DFT results

gallium zinc oxide (amorphous, 5 Ga per 1 Zn), Ga atom (neighbours O at 1.81, 1.83, 1.90 and 1.93 Å; nearest metal Ga at 2.74 Å; 2.48 Å from the defect) at interstitial H (charge +1; as a hydroxyl; nearest metals Ga at 2.5 Å, Ga at 2.5 Å, Ga at 2.8 Å, Zn at 3.1 Å and Zn at 3.3 Å); LAK on r²SCAN geometries (remark: such values missed their lab check; a learned potential made the glass); quadrupole interaction constant C_Q of the ⁷¹Ga nucleus: -28.5 MHz; asymmetry parameter η of the electric field gradient tensor: 0.62
amorphous phase of In-Ga-Zn-O with 1:3:6 cation stoichiometry, Ga atom (bonded to 5 O at 1.79 to 2.27 Å), pristine structure from quench run 5; LAK on r²SCAN geometries (remark: such values missed their lab check; a learned potential made the glass; the sign means little, as η is near 1); quadrupole interaction constant C_Q of the ⁷¹Ga nucleus: 28.3 MHz
indium gallium oxide (amorphous, 1 In per 1 Ga), Ga atom (bonded to 5 O; to 4 O without the defect; 3.71 Å from the defect) at an O vacancy with one H 2.4 Å away (charge -1; as H on metal; the missing O was bonded to 1 In and 2 Ga; the metals nearest to the vacant site are Ga at 1.3 Å, In at 1.9 Å, Ga at 2.2 Å, Ga at 3.6 Å and In at 3.6 Å); HSE06 on r²SCAN geometries (remark: such values missed their lab check; a learned potential made the glass; metals trap two of the electrons, and in HSE06 such forms are almost never as stable as charge +1); quadrupole interaction constant C_Q of the ⁷¹Ga nucleus: -13.7 MHz
amorphous Ga-Zn oxide (Ga:Zn = 1:5), Ga atom (bonded to 4 O; to 5 O without the defect; 3.33 Å from the defect) at interstitial H (charge -1; as a hydroxyl; nearest metals Zn at 2.5 Å, Zn at 2.6 Å, Zn at 2.7 Å, Zn at 2.8 Å and Zn at 2.9 Å); LAK on r²SCAN geometries (remark: such values missed their lab check; a learned potential made the glass; metals trap two of the electrons, and in HSE06 such forms are almost never as stable as charge +1; includes a lasting rearrangement of the glass); quadrupole interaction constant C_Q of the ⁷¹Ga nucleus: 19.6 MHz
amorphous InGaZnO4 (cooled at 270 K/ps), Ga atom (neighbours O at 1.87, 1.87 and 1.87 Å; H at 1.53 Å; nearest metal Zn at 3.02 Å; 1.53 Å from the defect) at an O vacancy with one H 4.6 Å away (charge +1; as H on metal; the missing O was bonded to 1 In and 3 Zn; the metals nearest to the vacant site are Zn at 1.9 Å, Zn at 2.3 Å, In at 2.6 Å, Zn at 2.9 Å and Ga at 3.2 Å); LAK on r²SCAN geometries (remark: such values missed their lab check; a learned potential made the glass; includes a lasting rearrangement of the glass); quadrupole interaction constant C_Q of the ⁷¹Ga nucleus: -29.0 MHz; asymmetry parameter η of the electric field gradient tensor: 0.16
amorphous Ga2O3, Ga atom (bonded to 5 O; 3.09 Å from the defect) at interstitial H (charge -1; as a hydroxyl; nearest metals Ga at 2.5 Å, Ga at 2.5 Å, Ga at 2.8 Å, Ga at 2.9 Å and Ga at 3.1 Å); HSE06 on r²SCAN geometries (remark: such values missed their lab check; a learned potential made the glass; metals trap two of the electrons); quadrupole interaction constant C_Q of the ⁷¹Ga nucleus: 4.5 MHz
indium gallium oxide (amorphous, 1 In per 5 Ga), Ga atom (bonded to 5 O; to 4 O without the defect; 4.00 Å from the defect) at interstitial H (charge +1; as a hydroxyl; nearest metals Ga at 2.4 Å, Ga at 2.5 Å, Ga at 2.9 Å, In at 3.0 Å and Ga at 3.1 Å); r2SCAN (remark: such values missed their lab check; a learned potential made the glass; includes a lasting rearrangement of the glass); quadrupole interaction constant C_Q of the ⁷¹Ga nucleus: -20.4 MHz; asymmetry parameter η of the electric field gradient tensor: 0.69
amorphous phase of In-Ga-Zn-O with 2:3:1 cation stoichiometry, Ga atom (bonded to 4 O; 2.51 Å from the defect) at interstitial H (charge -1; as H on metal; nearest metals Ga at 1.7 Å, Zn at 1.7 Å, Ga at 2.5 Å, In at 3.5 Å and In at 3.6 Å); LAK on r²SCAN geometries (remark: such values missed their lab check; a learned potential made the glass; usually not the lowest form at this charge; includes a lasting rearrangement of the glass); quadrupole interaction constant C_Q of the ⁷¹Ga nucleus: -22.8 MHz
amorphous phase of In-Ga-Zn-O with 1:1:2 cation stoichiometry, Ga atom (bonded to 4 O at 1.81 to 1.88 Å), pristine structure from quench run 7; r²SCAN with semicore states (remark: such values missed their lab check; a learned potential made the glass); quadrupole interaction constant C_Q of the ⁷¹Ga nucleus: -8.5 MHz
amorphous Ga-Zn oxide (Ga:Zn = 1:2), Ga atom (neighbours O at 1.85, 1.87 and 1.88 Å; H at 1.64 Å; nearest metal Zn at 2.96 Å; 1.64 Å from the defect) at an O vacancy holding one H (charge +1; as H on metal; the missing O was bonded to 1 Ga and 3 Zn; nearest metals Ga at 1.8 Å, Zn at 2.0 Å, Zn at 2.3 Å, Zn at 3.1 Å and Ga at 3.4 Å); r2SCAN (remark: such values missed their lab check; a learned potential made the glass; includes a lasting rearrangement of the glass; the sign means little, as η is near 1); quadrupole interaction constant C_Q of the ⁷¹Ga nucleus: -9.6 MHz; asymmetry parameter η of the electric field gradient tensor: 0.98
gallium zinc oxide (amorphous, 2 Ga per 1 Zn), Ga atom (neighbours O at 1.82, 1.85, 1.90 and 1.91 Å; nearest metal Ga at 3.02 Å; 2.16 Å from the defect) at an O vacancy (charge +2; the missing O was bonded to 2 Ga and 2 Zn; nearest metals Ga at 2.2 Å, Zn at 2.4 Å, Ga at 2.4 Å, Zn at 2.7 Å and Zn at 2.8 Å); HSE06 on r²SCAN geometries (remark: such values missed their lab check; a learned potential made the glass); quadrupole interaction constant C_Q of the ⁷¹Ga nucleus: 29.2 MHz; asymmetry parameter η of the electric field gradient tensor: 0.45
amorphous phase of In-Ga-Zn-O with 3:2:1 cation stoichiometry, Ga atom (bonded to 4 O; 3.51 Å from the defect) at interstitial H (charge +1; as a hydroxyl; nearest metals Zn at 2.4 Å, In at 2.6 Å, Zn at 2.8 Å, Ga at 3.2 Å and Ga at 3.4 Å); HSE06 on r²SCAN geometries (remark: such values missed their lab check; a learned potential made the glass); quadrupole interaction constant C_Q of the ⁷¹Ga nucleus: 23.4 MHz
indium gallium oxide (amorphous, 1 In per 2 Ga), Ga atom (bonded to 5 O; 2.69 Å from the defect) at interstitial H (charge +1; as a hydroxyl; nearest metals Ga at 2.5 Å, Ga at 2.7 Å, Ga at 2.7 Å, In at 2.7 Å and Ga at 3.3 Å); r2SCAN (remark: such values missed their lab check; a learned potential made the glass); quadrupole interaction constant C_Q of the ⁷¹Ga nucleus: 30.0 MHz; asymmetry parameter η of the electric field gradient tensor: 0.48
amorphous phase of In-Ga-Zn-O with 1:4:1 cation stoichiometry, Ga atom (bonded to 5 O at 1.82 to 2.09 Å), pristine structure from quench run 4; r²SCAN with semicore states (remark: such values missed their lab check; a learned potential made the glass); quadrupole interaction constant C_Q of the ⁷¹Ga nucleus: 20.4 MHz
indium gallium oxide (amorphous, 2 In per 1 Ga), Ga atom (neighbours O at 1.83, 1.83 and 1.84 Å; H at 1.57 Å; nearest metal In at 3.21 Å; 1.58 Å from the defect) at interstitial H (charge -1; as H on metal; nearest metals Ga at 1.6 Å, In at 2.1 Å, In at 2.6 Å, In at 3.2 Å and In at 3.5 Å); HSE06 on r²SCAN geometries (remark: such values missed their lab check; a learned potential made the glass; usually not the lowest form at this charge); quadrupole interaction constant C_Q of the ⁷¹Ga nucleus: 10.2 MHz; asymmetry parameter η of the electric field gradient tensor: 0.38
amorphous In-Ga-Zn oxide (In:Ga:Zn = 1:2:1), Ga atom (bonded to 5 O; 3.97 Å from the defect) at an O vacancy (charge +2; the missing O was bonded to 2 In and 1 Ga; nearest metals Ga at 2.4 Å, In at 2.4 Å, In at 2.4 Å, Zn at 3.0 Å and In at 3.6 Å); HSE06 on r²SCAN geometries (remark: such values missed their lab check; a learned potential made the glass); quadrupole interaction constant C_Q of the ⁷¹Ga nucleus: -20.3 MHz
amorphous In-Ga-Zn oxide (In:Ga:Zn = 2:1:3), Ga atom (bonded to 4 O; 3.34 Å from the defect) at an O vacancy holding one H (charge -1; as H on metal; the missing O was bonded to 1 In and 3 Zn; nearest metals In at 1.6 Å, Zn at 2.0 Å, Zn at 2.0 Å, Zn at 2.2 Å and Zn at 3.1 Å); r2SCAN (remark: such values missed their lab check; a learned potential made the glass; it may ionize in a larger cell; metals trap two of the electrons, and in HSE06 such forms are almost never as stable as charge +1); quadrupole interaction constant C_Q of the ⁷¹Ga nucleus: 12.1 MHz; asymmetry parameter η of the electric field gradient tensor: 0.28
amorphous Ga-Zn oxide (Ga:Zn = 1:1), Ga atom (bonded to 4 O; 3.15 Å from the defect) at an O vacancy (charge +2; the missing O was bonded to 1 Ga and 2 Zn; nearest metals Ga at 2.3 Å, Zn at 2.4 Å, Zn at 2.9 Å, Ga at 2.9 Å and Ga at 3.1 Å); HSE06 on r²SCAN geometries (remark: such values missed their lab check; a learned potential made the glass); quadrupole interaction constant C_Q of the ⁷¹Ga nucleus: 8.0 MHz
amorphous phase of In-Ga-Zn-O with 1:3:2 cation stoichiometry, Ga atom (bonded to 4 O; 3.91 Å from the defect) at interstitial H (charge +1; as a hydroxyl; nearest metals Zn at 2.2 Å, Zn at 2.4 Å, In at 2.6 Å, Zn at 2.6 Å and Ga at 2.9 Å); HSE06 on r²SCAN geometries (remark: such values missed their lab check; a learned potential made the glass); quadrupole interaction constant C_Q of the ⁷¹Ga nucleus: -29.3 MHz
amorphous phase of In-Ga-Zn-O with 3:1:2 cation stoichiometry, Ga atom (bonded to 4 O; 2.35 Å from the defect) at two interstitial H from a split H2 (charge 0; as one H on metal and a hydroxyl; the metals nearest to either H are Zn at 1.6 Å, Zn at 1.9 Å, Ga at 2.3 Å, Zn at 2.5 Å and In at 2.7 Å); r2SCAN (remark: such values missed their lab check; a learned potential made the glass; includes a lasting rearrangement of the glass); quadrupole interaction constant C_Q of the ⁷¹Ga nucleus: -22.4 MHz; asymmetry parameter η of the electric field gradient tensor: 0.35
amorphous phase of In-Ga-Zn-O with 1:1:4 cation stoichiometry, Ga atom (bonded to 4 O; 2.65 Å from the defect) at interstitial H (charge -1; as H on metal; nearest metals Zn at 1.6 Å, Ga at 2.2 Å, Ga at 2.6 Å, Ga at 3.0 Å and Zn at 3.1 Å); HSE06 on r²SCAN geometries (remark: such values missed their lab check; a learned potential made the glass; usually not the lowest form at this charge; includes a lasting rearrangement of the glass); quadrupole interaction constant C_Q of the ⁷¹Ga nucleus: -28.3 MHz